Calculated properties

Q: What does r²SCAN with HSE06 band edges give for a Cl-for-O substitution in V2Te2O9 (P21/c) (Wyckoff position 4e (0.19, 0.64, 0.95), at the chemical potential limit most favorable to the defect) (remark: further charges may be stable)?
A: The defect formation enthalpy with the Fermi energy at midgap is 0.76 eV.

Q: What does r2SCAN give for LiAcIr2Ga2 (P-3m1)?
A: The iridium electric field gradient (Vzz) is 8.77 ×10²¹ V/m², the EFG asymmetry parameter η at the Ir site is 0.00 and the Ir quadrupolar coupling constant CQ (absolute value) is 173 MHz.

Task: estimate the r²SCAN with HSE06 band edges result for a Gd-for-Y substitution in hexagonal yttrium oxide sulfide (P-3m1).
Answer: unpaired electron count excluding 4f shells at charge 0 0.00 and unpaired electron count excluding 4f shells at charge -1 1

Task: estimate the r2SCAN result for Ti4Pd5Zn (P4/mmm).
Answer: antiferromagnetic-to-paramagnetic transition temperature 120 K and Curie–Weiss temperature 237 K

Q: What does r2SCAN give for Ba2Zn2(PO4)2(TeO3) (P21/c)?
A: The electron Fröhlich coupling constant is 11.6.

Task: estimate the r²SCAN+rVV10 result for ScNb6Cl18 (R-3).
Answer: electron density-of-states effective mass 12 m_e, electron effective density of states (Nc) at room temperature 1e+21 cm⁻³, CB1–CB2 separation within the CBM spin channel 0.74 eV, valence-band density-of-states effective mass 9.8 m_e and effective density of states in the valence band at room temperature 7.7e+20 cm⁻³

Q: What does r2SCAN give for Y2ScZn (P4mm)?
A: The mean net atomic charge of Y from Bader analysis is 0.57 e, the mean net atomic charge of Sc from Bader analysis is 0.70 e and the mean net atomic charge of Zn from Bader analysis is -1.73 e.

Q: What does r2SCAN give for the 189Os nuclear gamma resonance (NGR) spectrum of K3Os2P3 (P21/m)?
A: The Os isomer shift relative to a ¹⁸⁹Ir source is 0.13 mm/s, the nuclear quadrupole coupling constant of osmium is -15.76 mm/s, the osmium electric field gradient (Vzz) is -22.1 ×10²¹ V/m² and the EFG asymmetry parameter η at the Os site is 0.45.

Q: What does r²SCAN+rVV10 give for the 193Ir nuclear gamma resonance (NGR) spectrum of IrTe6Cl3 (R-3c)?
A: The nuclear quadrupole splitting of Ir is -0.56 mm/s, the iridium electric field gradient (Vzz) is -3.63 ×10²¹ V/m² and the EFG asymmetry parameter η at the Ir site is 0.00.

Task: estimate the r2SCAN result for Ba2Pd6PtSb (C2/m).
Answer: platinum electric field gradient (Vzz) -25.9 ×10²¹ V/m² and EFG asymmetry parameter η at the Pt site 0.13

Q: What does r²SCAN+rVV10 with HSE06 band edges give for monolayer Bi2Se3 on VS2 (remark: this method failed a lab check: a barrier's change between two contacts, against spectra)?
A: The barrier height ΦBn is -0.011 eV.

Task: estimate the r²SCAN+SOC result for Mo4Fe3 (P6/mmm).
Answer: magnetocrystalline anisotropy energy per unit volume 5.93 MJ/m³ and anisotropy energy E_ani 1.2 meV per magnetic atom